Computed values

formula	space group	theory	bulk modulus [GPa]
Hf$_5$Ga$_2$C$_3$	R$\bar{3}$m	r2SCAN meta-GGA	161
D019 La$_3$Al	-	r2SCAN meta-GGA	39
CrO(PO$_4$)	Pnma	r2SCAN+U+rVV10	50
CrMoO4	Cmmm	r2SCAN meta-GGA	247
Sc$_2$Se$_2$S	C2/m	r2SCAN meta-GGA	55
Li$_8$TaNb$_7$O$_{24}$	R3	r2SCAN meta-GGA	119
V2Cr2C3	C2/m	r2SCAN meta-GGA	200
Ga$_8$Bi$_7$Sb	F$\bar{4}$3m	r2SCAN+rVV10	46
Li$_4$Mn$_2$Si$_3$O$_{10}$	C2/c	r2SCAN+U	86
strontium hydroxide	Pnma	r2SCAN meta-GGA	43
chalcopyrite copper aluminum ditelluride	-	r2SCAN meta-GGA	56
MgCoNi	Amm2	r2SCAN+rVV10	131
Cs$_2$Te$_2$	Pbam	r2SCAN meta-GGA	13
Mg$_2$HgZnS$_4$	I$\bar{4}$2m	r2SCAN+rVV10	66
CrB-type VB	Cmcm	r2SCAN meta-GGA	288
Mn5Ge	P-1	r2SCAN meta-GGA	69
manganese antimonate	P$\bar{3}$1m	r2SCAN+U	130
CsSrPO$_4$	P2$_1$/m	r2SCAN meta-GGA	31
V$_4$Si$_2$C	Pbam	r2SCAN meta-GGA	207
Ga$_2$AlAsSe$_3$	Cm	r2SCAN+rVV10	47
Ca$_7$Ge$_3$N$_2$	I4/mmm	r2SCAN meta-GGA	51
lithium hexahydroxostannate	P$\bar{3}$1m	r2SCAN meta-GGA	37
NiAs-type NiBi	P63/mmc	DFT (PBEsol)	107
half-Heusler YNiBi	-	r2SCAN meta-GGA	88